Relaxed structures from a DFT study of these cases:
- the reaction Al(SCH3)2* + F* + CH3SH(g) → Al(SCH3)3* + HF(g) at a top Al atom (originally bonded to 6 F) on α-AlF3(01-12) at its sixfold site
- the reaction Al(SCH3)3* → Al vacancy + Al(SCH3)3(g) at a top Al atom (originally bonded to 6 F) on α-AlF3(01-12) at its sixfold site
- the reaction Al* + 3 F* → Al vacancy + AlF3(g) at a top Al atom (originally bonded to 6 F) on α-AlF3(01-12) at its sixfold site
- the reaction Al* + 3 F* + 3 CH3SH(g) → Al vacancy + Al(SCH3)3(g) + 3 HF(g) at a top Al atom (originally bonded to 6 F) on α-AlF3(01-12) at its sixfold site
- the vacancy left by removing a top Al atom (originally bonded to 6 F) and 3 F on α-AlF3(01-12) at its sixfold site
- the etch reaction AlF3(s) + 3 CH3SH(g) → Al(SCH3)3(g) + 3 HF(g) of bulk AlF3 (R-3c)
- a top Al atom (originally bonded to 6 F) carrying 2 SCH3 (the surface has 2 F fewer) on α-AlF3(01-12) at its sixfold site
- a top Al atom (originally bonded to 6 F) carrying 3 SCH3 (the surface has 3 F fewer) on α-AlF3(01-12) at its sixfold site

They can include metastable forms and reference structures, such as a clean host or a free molecule. Learned potentials proposed many of the starting structures, and made any amorphous part.

A slab (Al48C3F141H9S3), relaxed in r2SCAN+rVV10 with the first 56 atoms held:
204
Lattice="13.872 0 0 0.5614 13.8607 0 0 0 30" pbc="T T F"
F 6.68 0.451 6
F 13.616 0.451 6.001
F 3.353 3.916 6
F 10.285 3.914 6.001
F 6.958 7.379 6.001
F 13.898 7.383 6
F 3.633 10.847 6
F 10.57 10.849 6
F 1.965 0.369 7.363
F 8.901 0.369 7.363
F 3.991 1.794 7.396
F 10.927 1.794 7.397
F 5.574 3.834 7.363
F 12.509 3.834 7.362
F 0.663 5.26 7.395
F 7.6 5.259 7.396
F 2.246 7.3 7.363
F 9.181 7.299 7.362
F 4.272 8.725 7.396
F 11.207 8.725 7.395
F 5.854 10.765 7.363
F 12.791 10.765 7.363
F 0.944 12.19 7.396
F 7.88 12.19 7.396
Al 0.153 0.141 7.579
Al 7.089 0.141 7.579
Al 3.762 3.606 7.579
Al 10.697 3.606 7.58
Al 0.434 7.072 7.579
Al 7.37 7.071 7.579
Al 4.042 10.536 7.579
Al 10.978 10.537 7.579
Al 3.605 0.18 7.966
Al 10.541 0.18 7.967
Al 0.277 3.646 7.966
Al 7.214 3.645 7.967
Al 3.886 7.111 7.966
Al 10.822 7.111 7.965
Al 0.559 10.576 7.966
Al 7.494 10.576 7.966
F 6.93 1.913 8.076
F 13.866 1.913 8.076
F 2.002 3.298 8.083
F 8.938 3.297 8.086
F 3.603 5.378 8.076
F 10.539 5.378 8.075
F 5.611 6.763 8.085
F 12.546 6.763 8.082
F 7.211 8.843 8.075
F 14.147 8.843 8.077
F 2.283 10.227 8.084
F 9.219 10.228 8.083
F 3.883 12.308 8.076
F 10.819 12.308 8.077
F 5.891 13.693 8.084
F 12.827 13.693 8.084
F 4.14 3.343 9.422
F 11.073 3.355 9.428
F 0.809 6.797 9.422
F 7.748 6.808 9.421
F 4.431 10.27 9.415
F 11.341 10.253 9.442
F 1.113 13.73 9.418
F 7.999 13.751 9.439
F 3.322 0.612 9.623
F 10.246 0.577 9.619
F 6.894 4.077 9.609
F 13.828 4.072 9.611
F 3.567 7.539 9.614
F 10.515 7.505 9.629
F 7.191 11.016 9.61
F 14.112 11.003 9.609
F 12.408 0.588 10.845
F 2.418 10.996 10.84
F 0.677 2.013 10.877
F 7.593 2.025 10.91
F 2.121 4.067 10.855
F 9.065 4.075 10.893
F 4.267 5.492 10.885
F 5.729 7.543 10.878
F 12.664 7.505 10.895
F 0.952 8.935 10.859
F 7.881 8.955 10.857
F 9.357 10.99 10.927
F 4.565 12.427 10.884
F 11.517 12.375 10.867
F 5.475 0.621 10.975
F 11.192 5.458 10.966
Al 0.265 0.272 11.13
Al 3.869 3.751 11.132
Al 0.549 7.202 11.136
Al 7.484 7.223 11.131
Al 4.164 10.682 11.123
Al 7.233 0.276 11.181
Al 10.81 3.706 11.16
Al 11.114 10.669 11.181
Al 0.411 3.739 11.338
Al 7.342 3.762 11.329
Al 4.017 7.222 11.349
Al 0.706 10.669 11.329
Al 7.632 10.686 11.332
Al 10.702 0.239 11.39
Al 3.747 0.292 11.365
Al 10.952 7.2 11.376
F 10.418 2.021 11.583
F 3.485 2.056 11.623
F 5.584 3.443 11.608
F 12.538 3.404 11.608
F 7.086 5.53 11.596
F 14.042 5.503 11.616
F 2.266 6.892 11.619
F 9.193 6.899 11.628
F 3.768 8.984 11.613
F 10.72 8.962 11.648
F 12.838 10.319 11.608
F 5.875 10.351 11.592
F 7.363 12.439 11.623
F 14.338 12.429 11.612
F 2.553 13.827 11.62
F 9.491 13.776 11.569
F 13.808 0.751 12.868
F 10.516 4.05 12.948
F 3.518 4.219 12.865
F 7.179 7.706 12.87
F 14.107 7.674 12.874
F 3.856 11.159 12.854
F 7.067 0.724 12.969
F 7.737 3.537 13.037
F 1.164 10.371 13.024
F 7.993 10.383 13.043
F 10.853 11.122 12.954
F 11.591 13.843 13.043
F 4.131 0.038 13.097
F 0.809 3.472 13.059
F 4.405 6.948 13.076
F 11.323 6.912 13.111
F 5.67 4.207 14.302
F 13.019 11.04 14.25
F 1.237 12.554 14.333
F 8.193 12.571 14.307
F 2.115 0.662 14.396
F 12.628 3.998 14.384
F 0.914 5.606 14.393
F 7.853 5.656 14.378
F 2.388 7.568 14.43
F 4.575 9.09 14.393
F 6.007 11.082 14.387
Al 0.381 0.419 14.493
F 4.255 2.181 14.478
Al 3.946 3.92 14.509
Al 0.645 7.35 14.519
Al 7.581 7.392 14.518
F 9.332 7.568 14.49
F 11.529 9.016 14.474
Al 4.271 10.826 14.495
Al 10.89 3.805 14.622
Al 11.281 10.743 14.618
Al 7.25 0.417 14.691
Al 7.407 3.932 14.821
Al 0.865 10.796 14.832
Al 7.783 10.834 14.832
Al 3.842 0.411 14.926
Al 0.527 3.863 14.884
Al 4.161 7.352 14.908
F 11.121 2.087 15.01
F 7.007 2.168 14.964
Al 11.104 7.284 14.953
F 2.655 10.463 15.049
F 9.551 10.485 14.999
F 0.263 2.063 15.113
F 2.33 3.587 15.105
F 9.196 3.591 15.089
F 5.961 7.046 15.105
F 12.91 6.992 15.129
F 0.513 9.002 15.109
F 7.444 9.035 15.121
F 4.101 12.461 15.126
F 5.617 0.069 15.164
F 12.696 0.104 15.25
F 10.808 5.473 15.182
F 3.83 5.554 15.152
Al 11.137 0.512 16.098
S 8.788 0.43 16.372
F 7.084 4.316 16.418
F 0.666 11.249 16.423
F 7.499 11.281 16.42
F 3.52 0.801 16.515
F 0.211 4.273 16.468
F 10.824 7.688 16.546
F 3.881 7.791 16.488
S 11.643 11.986 16.477
H 8.683 2.726 17.235
H 9.384 11.598 17.349
C 8.328 1.751 17.545
H 0.207 1.512 17.62
H 7.245 1.767 17.629
C 10.397 11.583 17.737
H 14.138 13.659 17.853
S 11.686 1.352 18.046
H 10.655 10.594 18.111
C 13.44 0.83 18.179
H 8.775 1.465 18.494
H 10.518 12.321 18.527
H 13.704 0.899 19.231

A slab (Al48C3F141H9S3), relaxed in r2SCAN+rVV10 with the first 56 atoms held:
204
Lattice="13.872 0 0 0.5614 13.8607 0 0 0 30" pbc="T T F"
F 6.68 0.451 6
F 13.616 0.451 6.001
F 3.353 3.916 6
F 10.285 3.914 6.001
F 6.958 7.379 6.001
F 13.898 7.383 6
F 3.633 10.847 6
F 10.57 10.849 6
F 1.965 0.369 7.363
F 8.901 0.369 7.363
F 3.991 1.794 7.396
F 10.927 1.794 7.397
F 5.574 3.834 7.363
F 12.509 3.834 7.362
F 0.663 5.26 7.395
F 7.6 5.259 7.396
F 2.246 7.3 7.363
F 9.181 7.299 7.362
F 4.272 8.725 7.396
F 11.207 8.725 7.395
F 5.854 10.765 7.363
F 12.791 10.765 7.363
F 0.944 12.19 7.396
F 7.88 12.19 7.396
Al 0.153 0.141 7.579
Al 7.089 0.141 7.579
Al 3.762 3.606 7.579
Al 10.697 3.606 7.58
Al 0.434 7.072 7.579
Al 7.37 7.071 7.579
Al 4.042 10.536 7.579
Al 10.978 10.537 7.579
Al 3.605 0.18 7.966
Al 10.541 0.18 7.967
Al 0.277 3.646 7.966
Al 7.214 3.645 7.967
Al 3.886 7.111 7.966
Al 10.822 7.111 7.965
Al 0.559 10.576 7.966
Al 7.494 10.576 7.966
F 6.93 1.913 8.076
F 13.866 1.913 8.076
F 2.002 3.298 8.083
F 8.938 3.297 8.086
F 3.603 5.378 8.076
F 10.539 5.378 8.075
F 5.611 6.763 8.085
F 12.546 6.763 8.082
F 7.211 8.843 8.075
F 14.147 8.843 8.077
F 2.283 10.227 8.084
F 9.219 10.228 8.083
F 3.883 12.308 8.076
F 10.819 12.308 8.077
F 5.891 13.693 8.084
F 12.827 13.693 8.084
F 4.143 3.332 9.409
F 0.81 6.802 9.414
F 7.749 6.806 9.416
F 4.421 10.266 9.415
F 11.346 10.279 9.443
F 1.088 13.742 9.439
F 8.042 13.729 9.418
F 11.056 3.356 9.46
F 3.295 0.604 9.617
F 10.265 0.56 9.644
F 6.906 4.094 9.602
F 13.831 4.056 9.61
F 3.564 7.543 9.61
F 10.513 7.528 9.621
F 7.182 11.022 9.604
F 14.109 10.994 9.612
F 7.608 2.02 10.843
F 2.13 4.061 10.831
F 7.88 8.958 10.847
F 5.472 0.609 10.869
F 0.678 2.001 10.931
F 9.071 4.071 10.937
F 4.269 5.486 10.867
F 11.21 5.482 10.92
F 5.73 7.538 10.863
F 12.665 7.538 10.887
F 0.95 8.935 10.861
F 2.409 10.984 10.869
F 9.352 11.005 10.911
F 4.562 12.414 10.868
F 11.506 12.401 10.944
F 12.4 0.582 10.955
Al 7.226 0.285 11.128
Al 3.872 3.742 11.118
Al 0.546 7.204 11.128
Al 7.484 7.218 11.127
Al 4.159 10.674 11.125
Al 0.282 0.259 11.167
Al 10.826 3.738 11.219
Al 11.101 10.669 11.174
Al 3.764 0.28 11.349
Al 0.418 3.751 11.334
Al 7.343 3.755 11.315
Al 4.019 7.213 11.34
Al 0.694 10.657 11.337
Al 7.624 10.687 11.322
Al 10.697 0.26 11.442
Al 10.954 7.205 11.368
F 3.497 2.04 11.616
F 10.422 2.021 11.638
F 5.585 3.423 11.567
F 12.557 3.401 11.612
F 7.085 5.522 11.596
F 14.028 5.516 11.581
F 2.267 6.886 11.606
F 9.194 6.9 11.616
F 3.77 8.977 11.613
F 10.701 8.974 11.638
F 12.818 10.329 11.618
F 5.872 10.353 11.586
F 14.334 12.412 11.608
F 7.377 12.452 11.602
F 2.573 13.807 11.633
F 9.493 13.813 11.644
F 13.839 0.653 12.925
F 6.943 0.764 12.872
F 3.561 4.205 12.852
F 7.176 7.71 12.855
F 14.113 7.655 12.87
F 10.832 11.134 12.943
F 3.864 11.152 12.859
F 7.654 3.443 13.013
F 0.867 3.585 13.031
F 10.61 4.197 12.959
F 7.973 10.399 13.028
F 4.227 0.005 13.06
F 4.417 6.94 13.057
F 11.324 6.946 13.098
F 1.071 10.338 13.05
F 11.601 13.775 13.206
F 11.35 2.101 14.083
F 5.706 4.162 14.345
F 7.837 5.632 14.304
F 1.311 12.47 14.268
F 8.231 12.563 14.331
F 2.26 0.62 14.363
F 4.329 2.155 14.44
F 2.407 7.609 14.394
F 4.598 9.079 14.385
F 6.025 11.071 14.401
Al 0.558 0.388 14.533
Al 7.353 0.436 14.513
Al 3.987 3.898 14.496
F 12.709 4.14 14.459
F 0.999 5.637 14.47
Al 0.661 7.358 14.516
Al 7.574 7.36 14.501
F 9.32 7.558 14.5
F 11.567 9.032 14.464
Al 4.288 10.811 14.497
F 12.945 11.092 14.479
F 9.089 0.785 14.605
Al 11.194 10.74 14.598
Al 10.961 3.792 14.705
Al 7.448 3.901 14.805
Al 7.782 10.783 14.846
Al 3.976 0.388 14.907
F 0.392 2.126 14.899
F 9.188 3.568 14.87
Al 0.585 3.899 14.877
Al 4.166 7.341 14.89
Al 11.106 7.28 14.944
F 9.506 10.259 14.913
Al 0.871 10.781 14.867
F 5.751 0.049 15.121
Al 10.894 0.693 15.105
F 7.106 2.089 15.101
F 2.396 3.569 15.098
F 3.847 5.547 15.112
F 5.957 7.006 15.093
F 12.921 6.982 15.107
F 0.508 8.992 15.113
F 7.383 8.998 15.108
F 2.671 10.448 15.053
F 4.166 12.449 15.13
F 10.774 5.511 15.188
S 10.702 12.486 16.055
S 12.995 0.007 16.168
F 7.184 4.333 16.401
F 7.574 11.241 16.434
F 3.644 0.782 16.495
F 0.345 4.177 16.511
F 10.858 7.749 16.529
F 3.876 7.773 16.472
F 0.684 11.102 16.496
S 10.947 2.454 16.746
H 8.541 2.303 17.147
H 13.732 2.114 17.229
H 12.559 11.641 17.404
C 13.67 1.067 17.505
C 11.552 12.003 17.597
H 0.782 0.661 17.736
C 9.396 2.735 17.656
H 9.232 3.804 17.758
H 10.926 11.238 18.054
H 11.583 12.879 18.24
H 13.008 0.943 18.357
H 9.513 2.285 18.639

A slab (Al48C3F141H9S3), relaxed in r2SCAN+rVV10 with the first 56 atoms held:
204
Lattice="13.872 0 0 0.5614 13.8607 0 0 0 30" pbc="T T F"
F 6.68 0.451 6
F 13.616 0.451 6.001
F 3.353 3.916 6
F 10.285 3.914 6.001
F 6.958 7.379 6.001
F 13.898 7.383 6
F 3.633 10.847 6
F 10.57 10.849 6
F 1.965 0.369 7.363
F 8.901 0.369 7.363
F 3.991 1.794 7.396
F 10.927 1.794 7.397
F 5.574 3.834 7.363
F 12.509 3.834 7.362
F 0.663 5.26 7.395
F 7.6 5.259 7.396
F 2.246 7.3 7.363
F 9.181 7.299 7.362
F 4.272 8.725 7.396
F 11.207 8.725 7.395
F 5.854 10.765 7.363
F 12.791 10.765 7.363
F 0.944 12.19 7.396
F 7.88 12.19 7.396
Al 0.153 0.141 7.579
Al 7.089 0.141 7.579
Al 3.762 3.606 7.579
Al 10.697 3.606 7.58
Al 0.434 7.072 7.579
Al 7.37 7.071 7.579
Al 4.042 10.536 7.579
Al 10.978 10.537 7.579
Al 3.605 0.18 7.966
Al 10.541 0.18 7.967
Al 0.277 3.646 7.966
Al 7.214 3.645 7.967
Al 3.886 7.111 7.966
Al 10.822 7.111 7.965
Al 0.559 10.576 7.966
Al 7.494 10.576 7.966
F 6.93 1.913 8.076
F 13.866 1.913 8.076
F 2.002 3.298 8.083
F 8.938 3.297 8.086
F 3.603 5.378 8.076
F 10.539 5.378 8.075
F 5.611 6.763 8.085
F 12.546 6.763 8.082
F 7.211 8.843 8.075
F 14.147 8.843 8.077
F 2.283 10.227 8.084
F 9.219 10.228 8.083
F 3.883 12.308 8.076
F 10.819 12.308 8.077
F 5.891 13.693 8.084
F 12.827 13.693 8.084
F 4.135 3.341 9.418
F 11.062 3.362 9.439
F 0.806 6.8 9.419
F 7.748 6.804 9.415
F 11.36 10.244 9.41
F 4.42 10.27 9.421
F 1.122 13.736 9.426
F 8.004 13.756 9.466
F 3.337 0.602 9.63
F 10.254 0.598 9.621
F 6.904 4.072 9.611
F 13.831 4.066 9.61
F 3.556 7.539 9.612
F 10.498 7.514 9.619
F 7.17 11.016 9.607
F 14.109 10.996 9.612
F 12.438 0.617 10.826
F 2.121 4.073 10.85
F 7.876 8.953 10.844
F 9.349 10.993 10.847
F 11.527 12.391 10.819
F 0.692 2.011 10.918
F 7.599 2.018 10.924
F 9.063 4.07 10.937
F 4.255 5.488 10.887
F 5.718 7.537 10.854
F 12.653 7.518 10.88
F 0.933 8.94 10.867
F 2.405 10.98 10.877
F 4.568 12.417 10.893
F 5.482 0.603 11.007
F 11.186 5.473 10.955
Al 3.862 3.743 11.13
Al 0.538 7.205 11.128
Al 7.47 7.221 11.121
Al 4.163 10.678 11.131
Al 11.099 10.684 11.114
Al 0.28 0.268 11.152
Al 7.252 0.275 11.232
Al 10.816 3.718 11.178
Al 0.414 3.745 11.334
Al 7.331 3.753 11.333
Al 4.01 7.217 11.344
Al 0.685 10.669 11.341
Al 7.636 10.681 11.325
Al 3.757 0.283 11.382
Al 10.739 0.256 11.381
Al 10.937 7.215 11.357
F 3.48 2.048 11.624
F 10.442 2.029 11.614
F 5.57 3.438 11.589
F 12.547 3.409 11.601
F 7.078 5.528 11.589
F 14.031 5.51 11.604
F 2.257 6.897 11.615
F 9.18 6.91 11.625
F 3.771 8.979 11.619
F 10.7 8.984 11.607
F 5.881 10.345 11.6
F 12.805 10.34 11.614
F 7.394 12.424 11.641
F 14.326 12.425 11.606
F 2.562 13.81 11.625
F 9.535 13.783 11.61
F 7.139 7.728 12.847
F 13.852 0.684 12.924
F 3.528 4.202 12.873
F 14.09 7.67 12.864
F 3.844 11.155 12.858
F 10.786 11.183 12.852
F 7.05 0.69 13.005
F 0.831 3.517 13.05
F 7.637 3.504 13.042
F 10.571 4.099 12.963
F 8.067 10.373 13.033
F 11.798 13.842 13.002
F 4.093 0.021 13.127
F 4.409 6.945 13.068
F 11.301 6.955 13.09
F 1.032 10.352 13.064
F 12.635 4.121 14.298
F 7.767 5.673 14.319
F 11.476 9.123 14.307
F 6.028 11.069 14.272
F 1.213 12.475 14.301
F 9.246 0.83 14.366
F 5.645 4.135 14.405
F 0.911 5.629 14.448
F 2.382 7.586 14.375
F 4.588 9.082 14.412
F 8.262 12.525 14.369
F 4.22 2.154 14.493
Al 3.913 3.889 14.524
Al 0.639 7.362 14.506
Al 7.536 7.395 14.492
F 9.291 7.598 14.463
Al 4.297 10.818 14.487
Al 11.172 10.853 14.49
Al 0.39 0.36 14.581
F 2.124 0.577 14.599
F 12.917 11.064 14.553
Al 7.454 0.406 14.745
Al 10.899 4.038 14.683
Al 7.396 3.923 14.829
Al 7.765 10.823 14.823
F 9.17 3.742 14.908
Al 0.5 3.872 14.859
Al 4.135 7.344 14.898
Al 11.083 7.44 14.899
Al 0.868 10.771 14.897
Al 3.943 0.376 14.976
F 0.193 2.081 15.002
F 2.668 10.458 15.019
F 5.732 0.085 15.111
F 7.184 2.138 15.111
F 2.297 3.573 15.119
F 3.8 5.544 15.127
F 5.929 7.054 15.124
F 12.877 7.068 15.086
F 0.517 8.991 15.133
F 7.417 9.034 15.096
F 9.563 10.459 15.103
F 10.781 5.673 15.235
F 4.19 12.421 15.185
F 10.935 12.473 15.162
Al 10.424 0.394 15.65
S 13.235 13.639 16.178
S 11.177 2.566 16.397
F 7.179 4.358 16.436
F 7.367 11.215 16.4
F 14.041 4.222 16.459
F 3.809 7.765 16.476
F 10.851 7.952 16.472
F 0.755 11.109 16.527
F 3.689 0.761 16.581
S 8.577 0.27 17.004
H 8.977 3.278 17.262
H 9.573 11.744 17.326
H 13.624 1.667 17.419
C 13.323 0.649 17.646
C 10.004 3.281 17.61
H 10.335 4.299 17.811
C 9.254 12.573 17.946
H 0.29 0.047 17.994
H 8.27 12.352 18.344
H 12.544 0.652 18.405
H 10.098 2.681 18.511
H 9.959 12.747 18.756

A slab (Al48C3F141H9S3), relaxed in r2SCAN+rVV10 with the first 56 atoms held:
204
Lattice="13.872 0 0 0.5614 13.8607 0 0 0 30" pbc="T T F"
F 6.68 0.451 6
F 13.616 0.451 6.001
F 3.353 3.916 6
F 10.285 3.914 6.001
F 6.958 7.379 6.001
F 13.898 7.383 6
F 3.633 10.847 6
F 10.57 10.849 6
F 1.965 0.369 7.363
F 8.901 0.369 7.363
F 3.991 1.794 7.396
F 10.927 1.794 7.397
F 5.574 3.834 7.363
F 12.509 3.834 7.362
F 0.663 5.26 7.395
F 7.6 5.259 7.396
F 2.246 7.3 7.363
F 9.181 7.299 7.362
F 4.272 8.725 7.396
F 11.207 8.725 7.395
F 5.854 10.765 7.363
F 12.791 10.765 7.363
F 0.944 12.19 7.396
F 7.88 12.19 7.396
Al 0.153 0.141 7.579
Al 7.089 0.141 7.579
Al 3.762 3.606 7.579
Al 10.697 3.606 7.58
Al 0.434 7.072 7.579
Al 7.37 7.071 7.579
Al 4.042 10.536 7.579
Al 10.978 10.537 7.579
Al 3.605 0.18 7.966
Al 10.541 0.18 7.967
Al 0.277 3.646 7.966
Al 7.214 3.645 7.967
Al 3.886 7.111 7.966
Al 10.822 7.111 7.965
Al 0.559 10.576 7.966
Al 7.494 10.576 7.966
F 6.93 1.913 8.076
F 13.866 1.913 8.076
F 2.002 3.298 8.083
F 8.938 3.297 8.086
F 3.603 5.378 8.076
F 10.539 5.378 8.075
F 5.611 6.763 8.085
F 12.546 6.763 8.082
F 7.211 8.843 8.075
F 14.147 8.843 8.077
F 2.283 10.227 8.084
F 9.219 10.228 8.083
F 3.883 12.308 8.076
F 10.819 12.308 8.077
F 5.891 13.693 8.084
F 12.827 13.693 8.084
F 4.136 3.338 9.417
F 11.058 3.369 9.443
F 0.808 6.796 9.417
F 7.748 6.809 9.42
F 11.355 10.249 9.416
F 4.425 10.271 9.423
F 1.114 13.737 9.434
F 8.011 13.742 9.434
F 3.326 0.601 9.627
F 10.252 0.594 9.619
F 6.903 4.086 9.608
F 13.831 4.057 9.612
F 3.561 7.54 9.613
F 10.502 7.51 9.622
F 7.181 11.014 9.612
F 14.117 10.992 9.614
F 12.429 0.609 10.849
F 2.12 4.064 10.848
F 11.523 12.392 10.83
F 0.686 2.001 10.934
F 7.596 2.025 10.881
F 9.06 4.081 10.944
F 4.258 5.486 10.881
F 5.723 7.539 10.86
F 12.656 7.516 10.879
F 0.942 8.933 10.864
F 7.881 8.959 10.862
F 2.414 10.98 10.883
F 9.352 11 10.875
F 4.57 12.417 10.891
F 5.479 0.606 10.971
F 11.186 5.471 10.971
Al 3.861 3.743 11.128
Al 0.541 7.199 11.128
Al 7.474 7.224 11.13
Al 4.169 10.676 11.135
Al 11.108 10.684 11.128
Al 0.273 0.259 11.168
Al 7.246 0.28 11.165
Al 10.814 3.719 11.188
Al 0.411 3.738 11.338
Al 7.33 3.759 11.329
Al 4.014 7.214 11.344
Al 0.694 10.66 11.344
Al 7.64 10.688 11.34
Al 3.752 0.282 11.375
Al 10.725 0.258 11.383
Al 10.941 7.216 11.363
F 3.485 2.045 11.622
F 10.418 2.032 11.595
F 5.572 3.434 11.584
F 12.544 3.403 11.603
F 7.077 5.53 11.6
F 14.032 5.504 11.599
F 2.261 6.89 11.612
F 9.183 6.91 11.628
F 3.777 8.977 11.621
F 10.703 8.984 11.614
F 12.815 10.332 11.612
F 5.887 10.352 11.609
F 7.387 12.443 11.633
F 14.327 12.414 11.61
F 2.562 13.808 11.634
F 9.51 13.789 11.587
F 7.052 0.744 12.939
F 13.835 0.653 12.945
F 3.529 4.201 12.87
F 7.148 7.729 12.859
F 14.094 7.658 12.862
F 3.877 11.155 12.867
F 10.817 11.176 12.872
F 11.133 0.012 13.019
F 0.83 3.511 13.049
F 7.633 3.48 13.04
F 10.569 4.07 12.981
F 4.124 0.025 13.115
F 4.414 6.932 13.064
F 11.31 6.958 13.094
F 1.062 10.338 13.059
F 8.043 10.409 13.059
F 12.628 4.081 14.321
F 7.786 5.664 14.326
F 1.245 12.457 14.311
F 5.65 4.134 14.381
F 0.912 5.61 14.432
F 2.388 7.564 14.375
F 4.602 9.073 14.385
F 11.505 9.111 14.351
F 6.043 11.065 14.391
F 8.225 12.561 14.408
F 4.234 2.152 14.485
Al 3.917 3.889 14.522
Al 0.642 7.341 14.504
Al 7.551 7.393 14.503
F 9.302 7.595 14.459
Al 4.305 10.808 14.502
Al 11.214 10.847 14.513
F 12.959 11.059 14.526
Al 0.4 0.346 14.605
Al 7.368 0.435 14.616
F 2.133 0.59 14.551
Al 10.892 3.984 14.711
Al 7.393 3.923 14.832
F 9.119 0.67 14.872
F 9.155 3.687 14.915
Al 0.501 3.858 14.864
Al 4.144 7.341 14.892
Al 11.091 7.414 14.911
Al 0.887 10.752 14.898
Al 7.798 10.819 14.879
Al 3.914 0.38 14.966
F 0.208 2.076 15.002
F 2.685 10.433 15.029
F 5.722 0.084 15.118
F 7.142 2.112 15.125
F 2.306 3.565 15.114
F 3.812 5.54 15.132
F 5.94 7.047 15.119
F 12.882 7.039 15.092
F 0.521 8.969 15.115
F 7.435 9.03 15.126
F 9.584 10.461 15.069
F 10.768 5.638 15.219
F 4.172 12.43 15.167
F 11.02 12.435 15.242
Al 10.52 0.253 16.017
S 13.383 13.628 16.283
F 7.151 4.348 16.432
S 11.16 2.533 16.452
F 0.189 4.225 16.462
F 3.828 7.78 16.465
F 10.837 7.903 16.486
F 0.763 11.039 16.534
F 7.527 11.233 16.473
F 3.672 0.765 16.568
H 8.878 2.901 17.296
H 13.685 1.733 17.459
C 9.883 3.175 17.601
H 9.969 4.259 17.646
H 9.562 11.38 17.593
C 13.443 0.707 17.719
H 11.314 11.637 17.914
S 10.055 13.738 17.921
H 0.444 0.167 18.08
C 10.297 11.937 18.167
H 12.655 0.683 18.469
H 10.116 2.743 18.57
H 10.138 11.748 19.226
